Simulation summary

rhombohedral TiMnPd2Sb2 in R3m, V_Sb^0 defect (site 2 of 2), 24 atoms/cell by DFT-LDA -> density of electronic states g(E) within roughly 0.4 eV on either side of the Fermi level 0.513 states/eV per atom, spin polarisation near the Fermi level 14.62 %, total spin magnetic moment of the cell 16.76 μB, maximum local spin moment 3.854 μB